First-principles data

Calculations on zinc blende ZnS in F-43m, cubic with DFT-r2SCAN yield a highest zone-centre vibration of the computed cell of 327.0 cm⁻¹.

Calculations on M'-type LuTaO4 with DFT-r2SCAN yield a highest zone-centre vibration of the computed cell of 821.2 cm⁻¹.

Calculations on a 2D slab of Ga6 S1 Se2 Te3 with DFT-r2SCAN yield a highest zone-centre vibration of the computed cell of 300.1 cm⁻¹.

With DFT-PBE, we obtain for Na4Li2MnCl8 in I4/mmm a highest zone-centre vibration of the computed cell of 256.4 cm⁻¹ and a largest spin moment on one atom of 4.374 μB.

Calculations on C6 Ge2 Si3 Sn1 in P-62m, hexagonal with GFN1-xTB (tight binding) yield a highest zone-centre vibration of the computed cell of 1021 cm⁻¹.

With GFN1-xTB (tight binding), we obtain for As1 In4 P3 in P-43m, cubic a highest zone-centre vibration of the computed cell of 329.7 cm⁻¹ and an energy of mixing from InP and InAs in the F-43m structure of -19.45 meV/atom.

Calculations on Li4 O1 S1 in P4/mmm, tetragonal with DFT-PBE yield a highest zone-centre vibration of the computed cell of 643.7 cm⁻¹.

With DFT (LDA), we obtain for C3 Ge1 Si4 in P-43m, cubic a highest zone-centre vibration of the computed cell of 668.9 cm⁻¹ and an energy of mixing from SiGe and SiC in the F-43m structure of 397.6 meV/atom.

Calculations on In1 Li1 O2 in R-3m, rhombohedral with DFT-PBEsol yield a highest zone-centre vibration of the computed cell of 484.5 cm⁻¹.

With DFT-PBEsol, we obtain for I4 Li1 Na3 in Pm-3m, cubic a highest zone-centre vibration of the computed cell of 143.4 cm⁻¹.

Calculations on Al1 As1 Ga1 P1 in P3m1, trigonal with DFT-r2SCAN yield a highest zone-centre vibration of the computed cell of 423.0 cm⁻¹.

Calculations on B3 AlAs with DFT-PBEsol yield a highest zone-centre vibration of the computed cell of 382.8 cm⁻¹.